Computed values

r2SCAN+rVV10 gives AgY6Se4 in Cmcm, No. 63 a 4d orbital population per Ag atom (occupied states) of 9.7, a centre of gravity of the occupied Ag 4d states with respect to the Fermi energy of -5.15 eV, a 4d orbital population per Y atom (occupied states) of 2.1, a centre of gravity of the occupied Y 4d states with respect to the Fermi energy of -2.82 eV, a 4p orbital population per Se atom (occupied states) of 4.6 and a centre of gravity of the occupied Se 4p states with respect to the Fermi energy of -5.10 eV.
r²SCAN predicts that Al9Ni3La2 in C2/c, No. 15 has a 3p orbital population per Al atom (occupied states) of 2.1 and a centre of gravity of the occupied Al 3p states with respect to the Fermi energy of -3.84 eV.
r²SCAN gives Sr2InNbO6 in Fm-3m a 2p orbital population per O atom (occupied states) of 5.1 and a VBM-referenced center of mass of the occupied O 2p partial DOS of -1.89 eV.
r²SCAN gives LaIrPt in Imma a 5d orbital population per La atom (occupied states) of 2.2, a centre of gravity of the occupied La 5d states with respect to the Fermi energy of -3.26 eV, a 4f orbital population per La atom (occupied states) of 0.3, a centre of gravity of the occupied La 4f states with respect to the Fermi energy of -2.31 eV, a 5d orbital population per Ir atom (occupied states) of 8.0 and a centre of gravity of the occupied Ir 5d states with respect to the Fermi energy of -2.68 eV.